DFT (LDA) predicts that Hg2Zn3S5 (R3m) has a Debye temperature from elastic constants of 249.9 K. PET-MAD-S 1.6 (machine-learned potential) gives Al6 As1 N2 P2 Sb1 (P1, #1) a lowest zone-center optical phonon frequency (negative if imaginary) of 94.39 cm⁻¹.